Simulation summary

rhombohedral Cr2(CN2)3(02-21) slab [R-3c, #167]; r²SCAN; surface energy 0.9 J/m²